Simulation summary

formula	case	theory	remark	result
SiO2 on Si0.5Ge0.5(001) strained to Si	Si dangling bond (backed by two Si and one Ge, a centre of the Pb family) near the interface, 0.9 Å into the Si0.5Ge0.5 from interface 1, total charge 0, reaction: Si-H + H2O → Si-OH + H2	RPBE	one path at one site in one model; the reactants have a lower arrangement; not checked against measurements	forward barrier 1.24 eV; reaction energy (final less initial state) -0.50 eV
Si₂Ge≡Ge• centre near the SiO2/relaxed Si0.75Ge0.25(001) interface	0.9 Å into the Si0.75Ge0.25 from interface 1, total charge 0, reaction: Ge• + HF → Ge-F + H	r2SCAN+rVV10	one path at one site in one model; the released atom ends up bonded, not free; not checked against measurements	forward barrier 1.25 eV
non-defect Al-O bond near the interface of a-SiO2 covered by a-Al2O3	0.1 Å into the amorphous Al2O3 from interface 2, total charge 0, reaction: Al-O + H2 → Al-H + H-O	RPBE	one path at one site in one model; the bonds that change differ from those named; more than one step, with one saddle converged; not checked against measurements	forward barrier 1.55 eV; reverse barrier 0.96 eV
O vacancy near the interface of HfO2/SiO2 on Si(001) (model 2)	0.5 Å into the Si from interface 1, the upper (001) face of Si against SiO2, total charge 0, reaction: Si-Si + H2O → Si-OH + H-Si	r²SCAN	one path at one site in one model; not checked against measurements	forward barrier 1.41 eV; reverse barrier 1.68 eV; reaction energy (final less initial state) -0.27 eV